Calculated properties

## CuCa4 (space group Pm-3m), palladium atom occupying a copper lattice site, 1/8 substitution
r2SCAN results
unit-cell parameter a: 5.700 Å
mean distance between the dopant and its 6 nearest neighbours: 2.831 Å
ΔV_atom/V_atom: -0.129 %

## PtRu6Nb5(001) slab (space group Immm), 12.7-Å-thick slab
r2SCAN results
DOS within ~0.2 eV of EF: 0.686 states/eV per atom